Crystal, Case, Theory, Remark, "Cleavage energy within the MoSi2, with the interfacial MoSi2 layer remaining attached [J/m2]"
coincidence interface of tetragonal MoSi2(110) with N-terminated wurtzite AlN(000-1), "4:9 heterointerface supercell, azimuthal angle 0.1°, misfit strain of -2.8% and -3.1% accommodated in AlN", RPBE, not checked against measurements; an idealized interface; a lower structure may exist, 2.81